Calculated properties

otherwise clean Si(001)-2×1 with rebonded SB steps, reaction CH3* + H* → CH4(g) (recombinative desorption) at two neighbouring rebonded atoms at a step's foot (Si-CH3 and Si-H), 4.73 nm² cell; transition-state theory on RPBE//r2SCAN+rVV10 (remark: r2SCAN+rVV10 missed its lab check on barriers; a structure isn't fully relaxed; its electronic state is in doubt; the steps were kept buckled, though a level form with spins is lower in some methods); log k (base 10, s⁻¹), 400 °C: -7.6; log k (base 10, s⁻¹), 600 °C: -2.8; log k (base 10, s⁻¹), 800 °C: 0.3; log k (base 10, s⁻¹), 1000 °C: 2.3
otherwise H-covered Ge(001)-2×1 under −3.0% in-plane strain, reaction Cl* + H* → HCl(g) (recombinative desorption) with one atom from each of two neighbouring top atoms that aren't dimerised (GeH-Cl and GeH-H), 2.41 nm² cell; transition-state theory on r2SCAN+rVV10 (remark: this method missed its lab check on barriers; a lower path may exist); log k (base 10, s⁻¹), 300 °C: -2.7; log k (base 10, s⁻¹), 400 °C: -0.3; log k (base 10, s⁻¹), 500 °C: 1.5
otherwise hydrogen-covered 4H-SiC(11-20), reaction CH3* + H* → CH4(g) (recombinative desorption) at two bonded surface atoms (Si-CH3 and C-H), 1.07 nm² cell; transition-state theory on RPBE//r2SCAN+rVV10 (remark: r2SCAN+rVV10 missed its lab check on barriers); log k (base 10, s⁻¹), 1100 °C: 1.9; log k (base 10, s⁻¹), 1350 °C: 3.7; log k (base 10, s⁻¹), 1600 °C: 5.1
hydroxylated α-Al$_{2}$O$_{3}$(0001) with 15.3 bridging OH/nm², reaction O-H* + SiH3(NSi2H6) → O-SiH3* + disilazane (first ligand exchange), 1.37 nm² cell; transition-state theory on rev-vdW-DF2//r2SCAN+rVV10 (remark: r2SCAN+rVV10 missed its lab check on barriers); log10 of the rate constant in s⁻¹ from the adsorbed state at 100 °C: 2.4; log10 of the rate constant in s⁻¹ from the adsorbed state at 200 °C: 4.3; log10 of the rate constant in s⁻¹ from the adsorbed state at 300 °C: 5.6; log10 of the rate constant in s⁻¹ from the adsorbed state at 400 °C: 6.5